First-principles data

formula  symmetry  theory  result
LiRb3S2  Ibam  r²SCAN  magnetization M 0.0 μ_B/atom
BeNaP  P63/mmc  diffusion Monte Carlo on cohesion (with LDA's fixed nodes, against r2SCAN)  DMC correction to E_coh -0.16 eV per atom
Mn2F5  C2/m  r2SCAN+U  maximum local magnetic moment 4.13 μB; volume magnetization μ_0M 0.00 T; energy advantage of parallel spin alignment over the best alternative arrangement -3.2 meV per magnetic atom
PbMnO3  P63/mmc  PBE  volume per atom 12 Å3/atom